Simulation summary

Compound & Symmetry & Case & Functional & Remark & Result & experiment \\
\hline
Mg2Mo3O8 & #186 & - & r2SCANh & - & enthalpy of formation -2.42 eV/atom & - \\
InZr3N5 & #12 & - & DFT-r2SCAN & - & enthalpy of formation -1.36 eV/atom & - \\
CaC2As2 & P-1 & no spin & DFT-r2SCAN & - & enthalpy of formation -0.46 eV/atom & - \\
Li2ScGa & Fm-3m & - & DFT-r2SCAN & - & enthalpy of formation -0.29 eV/atom & - \\
CsAsO3 & #57 & - & DFT-r2SCAN & - & shear modulus G 14 GPa; modulus of elasticity in tension 34 GPa & - \\
NbMoO2Br4 & C2/c & - & r2SCAN+U+rVV10 & - & magnetization M 0.00 μB per atom & - \\
BaPt5In2 & #164 & - & DFT-r2SCAN & - & theoretical bandgap 0.00 eV & - \\
Mn3ZrS5 & #47 & - & r2SCAN+rVV10 & - & magnetization M 0.00 μB per atom & - \\
Ta9Mn4C3 & #194 & - & a learned potential, on a structure that the potential relaxed and DFT didn't & - & MLIP-relaxed volume (no DFT relaxation) 14.18 Å3/atom; energy of formation ΔE_f from a machine-learned interatomic potential at the geometry optimized with that potential rather than DFT -0.377 eV/atom; ML-potential decomposition energy (negative if stable, structure relaxed by the potential and not by DFT) 104 meV per atom & - \\
Cr2Pd2Pt & #139 & - & DFT-r2SCAN & - & crystal density 11.76 g/cm^3; energy relative to competing phases -7 meV per atom; cohesive energy E_c 4.47 eV/atom; total density of states (TDOS) at E_F 0.79 per eV per atom & - \\
Nb2MoO7 & #107 & - & r2SCAN+rVV10 & - & enthalpy of formation -2.52 eV/atom & - \\
Ag2IrGa & #129 & - & DFT-r2SCAN & - & enthalpy of formation -0.08 eV/atom & - \\
(001)-oriented ScCd2Sn surface & #123 & - & r2SCAN+rVV10 & - & surface energy per unit area 0.97 J/m2 & - \\
(201)-oriented CaMnZnP2 surface & #11 & - & DFT-r2SCAN & - & surface energy per unit area 0.64 J/m2 & - \\
Li2Mo4O4(OH)N3 & #12 & - & r2SCANh & - & average volume per atom 9.6 Å3/atom & - \\
CaC2-type LaC2 & - & - & DFT-r2SCAN & - & magnetization M 0.00 μB per atom & - \\
(10-11)-oriented Ti3MoMn6Al2 surface & #156 & - & DFT-r2SCAN & - & surface energy per unit area 2.21 J/m2 & - \\
Ta2Mn3Co & #194 & double counting: fixed, bands: pbesol, kelvin: 600 & PBEsol+DMFT at 600 K with a fixed double counting, paramagnetic & - & energy gap from paramagnetic DMFT 0.0 eV; DMFT quasiparticle mass enhancement m*/m_b 1.64; DMFT Sommerfeld coefficient per mole of formula units 41.9 mJ/(mol K²); largest long-lived local moment along one axis in paramagnetic DMFT 0.78 Bohr magnetons; largest unscreened (instantaneous) local moment along one axis within DMFT 2.21 Bohr magnetons & - \\
(001)-oriented GeSi2H surface & #2 & - & DFT-r2SCAN & may be polar & surface energy per unit area 1.04 J/m2 & - \\
LaCu5Si & #14 & - & DFT-r2SCAN & - & enthalpy of formation -0.21 eV/atom & - \\
SrRuO5 & #9 & - & DFT-r2SCAN & - & average volume per atom 16.2 Å3/atom & - \\
LuFe2CrO6 & #146 & - & r2SCAN+U & - & site magnetic moment (max.) 3.92 Bohr magnetons; magnetic polarization J 0.32 T; magnetic energy difference ΔE = E_other − E_FM (lowest-energy other order) -158 meV per magnetic atom & - \\
CsCl-type RuGa & - & - & r2SCAN+rVV10 & - & magnetization M 0.00 μB per atom & - \\
Mn2CuAl & Fm-3m & - & DFT-r2SCAN & - & spin-spiral energy gain over the lowest collinear state 12.9 meV per magnetic atom; magnitude of the spin-spiral wave vector q 234 ° per nm; spin-spiral wavelength λ 15 angstrom; angular deviation δθ from collinearity for the nearest twisted spin pair in the magnetic spiral 57 degrees & - \\
Ti2(CN2)N2 & #12 & - & r2SCAN+rVV10 & - & crystal density 3.20 g/cm^3; energy relative to competing phases 82 meV per atom; cohesive energy E_c 6.36 eV/atom & - \\
NiAs-type MgTe & - & - & r2SCAN+rVV10 & - & crystal density 4.85 g/cm^3; cohesive energy E_c 3.17 eV/atom & MgTe (phase not stated): cohesive energy 571 kJ/mol (heats of formation); MgTe (wurtzite, P63mc): density 3.85 g/cm³ \\
TiMnGe & #189 & - & DFT-PBEsol & - & shear modulus G 104 GPa; modulus of elasticity in tension 265 GPa & - \\
Zr2PtSb4 & P21/m & - & r2SCAN+rVV10 & - & average volume per atom 22.7 Å3/atom & - \\
ZrMn2Ir3 & #164 & - & DFT-r2SCAN & - & spin-spiral energy gain over the lowest collinear state 0.0 meV per magnetic atom; magnitude of the spin-spiral wave vector q 0 ° per nm; angular deviation δθ from collinearity for the nearest twisted spin pair in the magnetic spiral 0.00 degrees & - \\
C2NF3 & #160 & gap: G0W0 & the Bethe-Salpeter equation (on r2SCAN's bands, from G0W0's gap) & - & theoretical optical gap (first bright exciton, based on the G₀W₀ band gap) 8.58 eV & - \\
CaMgO2 & #59 & - & DFT-r2SCAN & - & enthalpy of formation -3.02 eV/atom & - \\
InGa3N4 & #186 & - & DFT-r2SCAN & - & shear modulus G 93 GPa; modulus of elasticity in tension 239 GPa & - \\